First-principles data

We ran DD-PBE0 on HSE06 geometries on the iron–cadmium complex (Fe_Ga–Cd_Ga) in hexagonal gallium mononitride (charge 0, spin 2, about C1 symmetry, nucleus: Fe with 4 N at 1.85 to 1.96 Å, part of the defect and with the most spin) (remark: transition-metal guests' couplings missed their lab check; the orbital term is left out, and may be large) and found that its A_iso(⁵⁷Fe) is -14.0 MHz and its ⁵⁷Fe dipolar hyperfine parameter A_dip (A∥ = A_iso + 2A_dip) is 2.12 MHz.